## WC in P-6m2, solute Ti atoms, chemical potentials bounded by the elemental phases or spontaneous vacancy formation, competing compounds not considered
RPBE on r2SCAN geometries results
remark: the same calculation in r2SCAN missed its lab check; may not be converged with the cell's size; this route is in doubt
equilibrium activation energy for diffusion by the W vacancy mechanism, relative to its most stable site (W-rich limit): 9.43 eV
Q (V_W mechanism, equilibrium, C-rich, from the most stable site): 9.03 eV

## W2C in P-31m, solute K atoms, chemical potentials bounded by the elemental phases or spontaneous vacancy formation, competing compounds not considered
optB86b-vdW on r2SCAN geometries results
remark: the same calculation in r2SCAN missed its lab check
equilibrium activation energy for diffusion by the W vacancy mechanism, relative to its most stable site (W-rich limit): 4.37 eV
Q (V_W mechanism, equilibrium, C-rich, from the most stable site): 4.29 eV